First-principles data

ordered Ge1.5Si1.5N4 (No. 6), +1.5% uniaxial deformation along [100]
functional: CHGNet 0.3.0 (machine-learned potential)
strain energy: 1.305 meV atom⁻¹
σ_uniaxial (tensile > 0): 2.379 GPa

Al2SiO5 (No. 15)
functional: MACE-MPA-0 (machine-learned potential)
ΔH_f: -3.0 eV atom⁻¹
experiment: Al2SiO5 (sillimanite, Pnma): formation enthalpy -3.3504 eV/atom (298.15 K)